First-principles data

* HF-induced splitting of B(OH)₂-NHSiH₃ (SiBN model cluster) at its B–N bond with H₃O⁺ as co-reactant under aqueous conditions, 1 M pre-complexed etchant, +3 explicit H2O, associative route: LC-ωPBE-D3(BJ)/SMD//B3LYP-D4 (remark: this method missed its lab check) reactant-complex free energy at 25 °C, referenced to the free reactants 30.6 kJ/mol, ΔG_TS1 referenced to the separate reactants (B–F bond making and H transfer, T = 25 °C) 40.4 kJ/mol, ΔG of the adduct intermediate with respect to the separate reactants at 25 °C -15.0 kJ/mol, ΔG of TS2 vs. separated reactants (B–N cleavage, 25 °C) 17.0 kJ/mol, relative free energy of the product complex (PC) at 25 °C, with the sum of the isolated reactants set to zero -28.9 kJ/mol